{"formula": "amorphous Al2O3 with 7.2 OH per nm²", "case": "reaction O-H* + SiMe(NMe2)3 → O-SiMe(NMe2)2* + HNMe2 (SiMe(NMe2)3 = tris(dimethylamino)(methyl)silane), 1.11 nm² cell", "xc": "r2SCAN+rVV10", "remark": "this method missed its lab check on barriers; a higher saddle may lie on the way; one patch of a glass that a learned potential made; the slab has a lower form", "activation energy from the adsorbed state [eV]": 0.79, "transition-state level, with the zero of energy at the separated reactants [eV]": -0.40}
{"formula": "the aqueous cleavage of the Si-F bond of Si(OH)F2-F by acid hydrolysis with H3O⁺", "case": "3 further explicit waters, etchant at 1 mol/L, associative path", "xc": "PBE0-D3(BJ)/SMD//B3LYP-D4", "remark": "this method missed its lab check; probably too high, as the hydronium must stay beside the bond", "Δ‡G at 25 °C (greatest increase from the reactants or any preceding local minimum) [kJ mol⁻¹]": 75.8, "lg(k/s⁻¹) per bond from Eyring theory at 25 °C and c(etchant) = 1 mol/L": -0.5}
{"formula": "a-InGaZnO4 at a low density of 5.53 g/cm³", "case": "Ga atom (bonded to 4 O; 3.32 Å from the defect) at an O vacancy (charge +2; the missing O was bonded to 1 In, 2 Ga and 1 Zn; nearest metals In at 2.4 Å, Ga at 2.5 Å, Zn at 2.5 Å, Ga at 2.7 Å and Ga at 3.3 Å)", "xc": "HSE06 on r2SCAN geometries", "remark": "such values missed their lab check; a learned potential made the glass", "C_Q (e²qQ/h) of ⁷¹Ga [MHz]": -15.7}
{"formula": "scission of surface-bound Zn(C2H5)2F into surface-bound Zn(C2H5)F and C2H5 on Ru(0001)", "xc": "r2SCAN+rVV10//rev-vdW-DF2", "remark": "the same calculation in rev-vdW-DF2 missed its lab check", "transition-state energy relative to the adsorbed reactant [eV]": 0.06}
{"formula": "porous OSG (SiCOH) network of composition Si27C18O45H54 with three Si atoms for every two methyl groups", "case": "reaction Si-O + HCl → Si-Cl + H-O of one molecule with one Si-O bond, at one 1.63 Å bond picked for a low product, with the attacked Si bonded to 3 O and 1 C, and the leaving O to 2 Si at an angle of 151° to the bond", "xc": "rev-vdW-DF2 on r2SCAN+rVV10 geometries", "remark": "barely checked against measurements; the glass is a bond-switching model; probably about 0.2 eV too low, to judge by coupled cluster on molecules", "transition-state energy relative to the gas-phase molecule and pristine glass [eV]": 0.91, "E_a (from the molecule's lowest state next to the bond) [eV]": 1.25}
{"formula": "gaseous MoCp⁺", "case": "triplet, cation of: (cyclopentadienyl)molybdenum", "xc": "r2SCAN-D4//ωB97X-D3(BJ)", "ΔE_elec (quintet − triplet) [eV]": 0.17}
{"formula": "wurtzite GaN with B on 20.8% of the cation sites", "case": "stress-free, one quasi-random Ga38B10N48 cell, uniform polarization reversal through the layered hexagonal structure", "xc": "HSE06 on r2SCAN+rVV10 geometries", "computed electronic band gap (at the transition state) [eV]": 2.96}
{"formula": "monoclinic (P21/c) HfO2 with Ti on 12.5% of the cation sites", "case": "clamped to the polar phase's (001) plane at -2% biaxial strain, in its own lowest orientation, one quasi-random Hf28Ti4O64 cell", "xc": "r2SCAN+rVV10", "mean q_B(Ti) [e]": 2.35, "mean q_B(Hf) [e]": 2.71, "mean q_B(O) [e]": -1.33}
{"formula": "the reaction MoOCl4(g) + 2 chd(g) → Mo(s) + 2 C6H6(g) + 1/2 O2(g) + 4 HCl(g)", "case": "chd: 1,3-cyclohexadiene", "xc": "CCSD(T) with measured sublimation enthalpies", "ΔH(298 K) of reaction [eV]": 1.21}
{"formula": "4H-SiC", "sg": "P6_3mc, #186", "case": "P_Si–V_Si complex, 4H polytype, charge 0, spin 3/2, on the hexagonal site of Si and the quasi-cubic site of Si, about Cs symmetry, nucleus: Si with 4 C at 1.83 to 1.92 Å, 4.92 Å from the atom with the most spin, mean of 2 alike", "xc": "HSE06", "remark": "the isotropic part lacks core polarization", "A_iso(²⁹Si) [MHz]": 9.46, "²⁹Si anisotropic HFCC A_aniso (A∥ = A_iso + 2A_aniso) [MHz]": 0.17}
{"formula": "interstitial N in the subsurface of Al/Sc-terminated Al3Sc(111)", "case": "the most weakly bound atom of an adsorbed layer of 4.6 N atoms/nm² (4 per cell), with the others left on the surface, most stable site up to 2.15 Å deep", "xc": "BEEF-vdW on rescaled rev-vdW-DF2 geometries", "remark": "the same calculation in rev-vdW-DF2 missed its lab check on pure metals", "ΔE relative to on-surface N [eV]": 0.15}
{"formula": "F_O defect in a-In-Ga-Zn-O with a cation ratio of In:Ga:Zn = 3:1:1", "case": "at an O site originally bonded to Zn at 1.92 Å, In at 2.06 Å, In at 2.08 Å", "xc": "HSE06", "remark": "a learned potential made the glass; not checked against measurements; one site in one model; the ion has left its site, so it's more like an interstitial near a neutral vacancy", "(+1/-1) CTL below the CBM [eV]": -0.53}
{"formula": "wurtzite GaN with Gd on 4.17% of the cation sites", "case": "stress-free, one quasi-random Ga46Gd2N48 cell", "xc": "r2SCAN", "remark": "not checked against measurements", "open-circuit longitudinal sound velocity along the c axis [km s⁻¹]": 7.72}
{"formula": "tetragonal (P42/nmc) ZrO2 with Er on 6.25% of the cation sites and compensating vacancies on 1.56% of the O sites", "case": "clamped to the polar phase's (001) plane at 0% biaxial strain, in its own lowest orientation, one quasi-random Zr30Er2O63 cell", "xc": "PBEsol", "remark": "not checked against measurements", "short lattice constant of the pseudocubic cell [Å]": 5.064, "intermediate pseudo-cubic cell parameter [Å]": 5.078, "longest pseudocubic lattice constant [Å]": 5.265}
{"formula": "gaseous Si(CF3)Cl", "case": "name: chloro(trifluoromethyl)silicon", "xc": "B2GP-PLYP-D3(BJ)//ωB97X-D3(BJ)", "remark": "not checked against measurements", "VIE [eV]": 9.97, "adiabatic ionization potential [eV]": 9.47, "VEA [eV]": 1.51, "vertical detachment energy of the anion [eV]": 1.94}
{"formula": "amorphous In-Ga-Zn-O (In:Ga:Zn = 2:1:3)", "case": "O atom (bonded to 1 In, 1 Ga and 2 Zn at 1.97 to 2.17 Å), defect-free, quenched sample 1", "xc": "LAK on r2SCAN geometries", "remark": "such values missed their lab check; a learned potential made the glass", "¹⁷O C_Q [MHz]": -3.00}